Calculated properties

At the DFT (PBE) level, Ti4NbN5 (Immm, No. 71) shows a volume of 9.8 Å³ per atom. According to PBE+D3(BJ), Ba2CuO3(001) surface (Immm, No. 71) (19.4 Å film) (remark: doubtful) has a density of states within about 0.2 eV of the Fermi level of 0.112 states/eV per atom. According to DFT (r2SCAN), MgAgAs-type YAuPb(110) surface (9.5 Å film) (remark: doubtful) has a work function of 3.71 eV. According to DFT (PBE), tantalum(V) oxide (Ta2O5) (Pmmn, No. 59) has a formation energy of -2.88 eV per atom. Measurements on Ta2O5 (phase not stated) find a formation enthalpy of -2090 kJ/mol, or -3.09 eV/atom (298 K). At the DFT-LDA level, F substituting for O in La2O3 (P6/mmm) (1 in 18) (remark: doubtful: it includes the strain energy of another functional's geometry) shows a substitution energy of -0.45 eV. At the PET-OMat-S (machine-learned potential) level, Mg substituting for Si (next to 2 Ge and 2 Si) in GeSi5 (Imm2) (1 in 25) shows a substitution energy of 1.80 eV. At the DFT (PBEsol) level, a neutral missing tin atom (v_Sn) (site 1 of 2) in ordered Sn0.75Si0.25O2 (Cmmm, No. 65) (24-atom cell, from the pure elements) shows a formation energy of 10.78 eV. According to PET-MAD-S 1.6 (machine-learned potential), ordered Sc0.5In0.5N(11-20) surface (P3m1, No. 156) (5.3 Å film) has a surface energy of 1.66 J/m². At the DFT-LDA level, the (100) surface of SrRu2As2 (I4/mmm) (8.3 Å film) shows a density of states within about 0.2 eV of the Fermi level of 0.839 states/eV per atom. According to DFT (PBEsol), chromium incorporated on the germanium sublattice (Cr_Ge) (4-fold site) in ordered Sn1.5Ge1.5N4 (R-3m, No. 166) (1 in 6) has a lattice constant a of 6.129 Å, a lattice constant c of 14.93 Å, a mean distance from the doped site to its 4 nearest neighbours of 1.894 Å and a change in volume per atom of 0.040 %. According to DFT (PBEsol), YAl2N3 (Cmc2_1, No. 36) has a computed smallest direct gap of 2.386 eV. According to r²SCAN+D3(BJ), TaW3S6Te2 (P3m1) (remark: doubtful) has a density of states within about 0.4 eV of the Fermi level of 0.255 states/eV per atom.